Computed values

Crystal	Case	Theory	Remark	Result
gaseous Mo(PH3)	name: (phosphine)molybdenum	PBE0-D3(BJ)//ωB97X-D3(BJ)	not checked against measurements	anion VDE (anion is a weakly bound complex of fragments) 0.45 eV
gaseous BCl2(NC4H8)	name: dichloro(pyrrolidino)borane	r2SCAN-D4//ωB97X-D3(BJ)	not checked against measurements; the ion is at best metastable	VDE (anion) 0.85 eV
gaseous CoCp(CO)(OH2)	name: aqua(carbonyl)(cyclopentadienyl)cobalt	B2GP-PLYP-D3(BJ)//ωB97X-D3(BJ)	not checked against measurements; spin-contaminated	anion VDE (anion is a weakly bound complex of fragments) 1.50 eV